compound  symmetry  case  theory  remark  result
corundum (aluminum(III) oxide)  -  Mo on the Al site  HSE  -  highest stable charge state 3 e
O in hcp Ti at the symmetric tilt grain boundary with boundary plane (10-11) and rotation axis [1-210]  -  A = 0.78 nm² per solute  RPBE  only its sign in r2SCAN was checked against measurements; the host has moments that may be an artifact  Rice-Wang change in work of separation per solute atom, solute at its most stable site on either fracture surface (negative if embrittling) -0.34 eV
amorphous indium gallium oxide with an atomic In:Ga ratio of 1:1  -  Ga atom (bonded to 4 O; 3.60 Å from the defect) at an O vacancy holding one H (charge +1; as H on metal; the missing O was bonded to 2 In and 1 Ga; nearest metals Ga at 1.7 Å, In at 2.1 Å, In at 2.8 Å, Ga at 3.1 Å and Ga at 3.2 Å)  r²SCAN  such values missed their lab check; a learned potential made the glass  C_Q(⁷¹Ga) -19.5 MHz; quadrupolar asymmetry 0.79
Ni(EtCp)2 adsorbed on Ni(111)  -  -  optB88-vdW//rev-vdW-DF2  the same calculation in rev-vdW-DF2 missed its lab check  ΔE_ads (negative for stable adsorption) -2.01 eV; formation energy E_f with respect to solid nickel and gaseous CH4 and H2 13.04 eV
gaseous InMe3(OMe2)  -  name: (dimethyl ether)trimethylindium  ωB97X-D3(BJ)  -  E_ZPE 5.124 eV
a-HfO2 on a-InGaZnO4  -  mean line of the regular O atoms inside the amorphous InGaZnO4 in a stack  r2SCAN ΔSCF on HSE06 geometries  one small model of the interface  O 1s binding energy relative to the valence band maximum of amorphous InGaZnO4, calibrated to one measured peak 528.61 eV
NaCl  Fm-3m  cleavage on the (211) plane, cut between atomic planes 1.14 Å apart, with Na and Cl outermost on both sides  r²SCAN  not checked against measurements  relaxed cleavage energy (sum over both faces, 1×1 cell) 1.084 J/m2; sum of the unrelaxed surface energies of the two cleavage faces (γ1 + γ2) 1.536 J/m2; critical cleavage stress σc for rigid separation 6.20 GPa; opening displacement at peak traction 0.8 Å; rigid W_sep per broken bond 0.46 eV
In-Ga-Zn oxide (amorphous, 1:3:2 metal atomic ratio)  -  O atom (bonded to 1 In and 2 Ga; 2.56 Å from the defect) at interstitial H (charge -1; as H on metal; nearest metals In at 1.8 Å, Zn at 2.2 Å, Zn at 2.9 Å, Zn at 2.9 Å and Ga at 3.1 Å)  r²SCAN  such values missed their lab check; a learned potential made the glass; usually not the lowest form at this charge; includes a lasting rearrangement of the glass  ¹⁷O C_Q 4.64 MHz; quadrupolar asymmetry 0.49
the gas-phase ligand exchange WF6 + BH3 → WHF5 + BH2F  -  -  ωB97X-D3(BJ)  -  entropy of the singlet transition state for step 1 of 2 relative to the separated reactants at 298 K and 1 bar -121.3 J/(mol K); zero-point energy contribution to the transition-state enthalpy relative to the separated reactants (singlet pathway, step 1 of 2) 11.1 kJ/mol
pair of neutral Mg and Cd atoms in vacuum  -  lowest-energy state found, with respect to the isolated atoms  scalar-relativistic CCSD(T)  not checked against measurements  pair potential V(r) at r = 1.8 Å 5.747 eV; pair potential V(r) at r = 2 Å 3.163 eV; pair potential V(r) at r = 2.2 Å 1.734 eV; pair potential V(r) at r = 2.4 Å 0.937 eV; pair potential V(r) at r = 2.6 Å 0.495 eV; pair potential V(r) at r = 2.8 Å 0.253 eV
Si–Ge bond cleavage in SiH2(GeH3)-GeH3 (a cluster model of SiGe) by H2F3⁻ in aqueous solution  -  3 additional explicit water molecules, 1 M etchant, associative mechanism  r2SCAN-D4/SMD//B3LYP-D4  this method missed its lab check  Gibbs energy change ΔG for forming the prereaction complex from the separated reactants at 25 °C 28.6 kJ/mol; ΔG(separated reactants → TS1) for Si-F formation with 2 H transfers at 25 °C 61.7 kJ/mol; Gibbs free energy of the first intermediate (adduct) relative to the separated reactants at 25 °C 52.0 kJ/mol; G_rel of intermediate 2 after bond scission and attachment of a new group to the center (25 °C, reference: separated reactants) 80.1 kJ/mol; ΔG‡ of TS3 (step with 4 H transfers) with respect to the separated reactants at 25 °C 80.0 kJ/mol; free energy of the product complex with respect to the isolated reactants at 25 °C -33.4 kJ/mol
α-quartz SiO2(0001) with 9.7 geminal silanols per nm²  -  C atom (in C11H25HfN3; bonded to 3 H and N; 3.5 Å above the adsorbate-free surface's top heavy atom) of reacted HfCp(NMe2)3 (turned into C11H25HfN3 (with H2 from the slab, on O)), coverage 0.70 per nm²  r2SCAN on r2SCAN+rVV10 geometries  other products may be lower  ground-state QTAIM charge of C 0.29 e; final-state Bader charge of C, including the core-hole charge -0.78 e; ΔN_Bader of the adsorbate (core-hole state minus ground state, overestimates charge transfer) 0.09